We ran r²SCAN on Ag9Si2O8(NO3) (P1) and found that its E_form is -0.9 eV per atom.
When intermetallic BaAu2Ga2 (Pnma, orthorhombic) is calculated with r²SCAN, the E_form is -0.6 eV per atom.
We ran r²SCAN on the scandium molybdenum oxide ScMoO4 (P-1, triclinic) and found that its ε_elec from r2SCAN is 6.73.
When interstitial K in Gd2TiO5 (Pnma) is calculated with r²SCAN, the change in cell volume induced by one extra potassium atom is 13.9 Å^3 and the change in the cell's net magnetic moment due to a single potassium interstitial is 1 μB.
We ran the study of a defect (r2SCAN, against HSE06's band edges) on interstitial Li in pyrochlore Sc2Si2O7 (Fd-3m) and found that its ΔE_f of the defect at midgap under optimal growth conditions for its formation is 1.57 eV and its energy to form the interstitial from its elemental reservoir at a mid-gap Fermi level is -0.06 eV.
When stannite SnHgCu2S4 is calculated with r2SCAN+rVV10, the {001} Wulff area fraction is 19.9 %.
When the (100) surface of Cu2BeSiS4 (I-4) is calculated with HSE06, as a correction to r2SCAN+rVV10, the IP (HSE06) is 7.02 eV and the electron affinity χ calculated with HSE06 is 4.03 eV.
When Sc6O (P-31m) is calculated with r2SCAN+rVV10, the crystal density is 3.27 g/cm³, the decomposition energy (negative if stable) is 17 meV per atom, the E_coh is 4.94 eV per atom and the total density of states (TDOS) at E_F is 0.79 per eV per atom.
We ran r²SCAN on rhombohedral BiFeO3 (R3c) and found that its crystal density is 8.36 g/cm³, its decomposition energy (negative if stable) is 7 meV per atom and its E_coh is 4.55 eV per atom. In experiments on BiFeO3 (R3c), the density is 8.33 g/cm³ (rhombohedral R3c, powder, X-ray density, XRD Rietveld).
When MgAs2O4 (P4_2/mbc, tetragonal) is calculated with r²SCAN, the bulk modulus is 63 GPa.
When HgCu2SiSe3S (Cm, monoclinic) is calculated with the study of doping limits (r2SCAN, against HSE06's band edges), the n-type Fermi-level pinning position below the conduction band edge is 0.274 eV and the p-type pinning level E_pin − E_VBM is 0.10 eV.
When GeVTe6 (C2/m) is calculated with r2SCAN+rVV10, the largest atomic magnetic moment is 1.42 μB, the spontaneous magnetization is 0.00 T and the ferromagnetic stabilization energy relative to the lowest competing magnetic order is -4 meV per magnetic atom.
We ran r2SCAN+U+rVV10 on the (100) surface of Ni2SiO4 (Fd-3m) and found that its E_vac − E_CBM (semilocal DFT) is 3.73 eV and its ionization potential (semilocal DFT) is 7.42 eV.
When the titanium vanadium oxide TiVO3 (R-3, rhombohedral) is calculated with r²SCAN, the E_form is -3.0 eV per atom.
When Cs3TeF (Pm-3m, cubic) is calculated with r2SCAN+rVV10, the atomic volume is 39 Å³/atom.
When the rubidium magnesium vanadium oxide Rb2MgV2O7 (P-42_1m, tetragonal) is calculated with r2SCAN+U, the atomic volume is 18 Å³/atom.